Within HSE06@PBE, calcite-type GaBO3 is found to have a theoretical E_gap of 6.12 eV.

Within DFT-LDA, ScAlN2 (P-6m2, No. 187) (remark: without LO-TO splitting) is found to have a highest Γ-point phonon frequency of 687 cm^-1.

InGa3O6 (Cm) was studied in vdW-DF2 (remark: doubtful), where its hole conductivity effective mass (directional harmonic mean) equals 2.646 mₑ.

ScTaPd2Si2 (R3m) was studied in PET-OMat-S (machine-learned potential), where its lowest optical phonon frequency at Γ (imaginary shown as negative) equals 81.46 cm^-1.